## (101)-oriented α-cristobalite SiO2 with a single-silanol surface concentration of 4.9 × 10¹⁴ cm⁻², surface O atom (bonded to Si, and to Sb of the adsorbate; 0.3 Å below the adsorbate-free surface's top heavy atom) beside the adsorbed product of the step O-H* + Sb(OEt)3 → O-Sb(OEt)2* + EtOH, coverage = 0.61/nm2
r²SCAN ΔSCF on r²SCAN+rVV10 geometries results
remark: its lab check passed, but had no case like this; the product may have lower forms; less sure, as electrons probably drifted into a level that the hole pulls down
core-level O 1s binding energy (from the vacuum level of the adsorbate-free surface, calibrated to one measured line): 537.01 eV
core-level O 1s binding-energy shift (relative to the substrate's own line): -0.96 eV
final-state (screening) part of the O 1s shift (relative to the substrate's own line): -0.63 eV

## bare monoclinic HfO2(001), surface O atom (bonded to 2 Hf, and to Mo of the adsorbate; 0.3 Å below the adsorbate-free surface's top heavy atom) beside intact adsorbed MoF6, coverage 0.95 per nm²
r²SCAN ΔSCF on r²SCAN+rVV10 geometries results
remark: its lab check passed, but had no case like this; the surface is metastable, as it has a lower form; partly dissociated, with a bond stretched by over 18%; at best metastable, as a reacted form is lower; a bond of the surface opens; less sure, as electrons probably drifted into a level that the hole pulls down
core-level O 1s binding energy (from the vacuum level of the adsorbate-free surface, calibrated to one measured line): 537.37 eV
core-level O 1s binding-energy shift (relative to the substrate's own line): 1.32 eV
final-state (screening) part of the O 1s shift (relative to the substrate's own line): -0.14 eV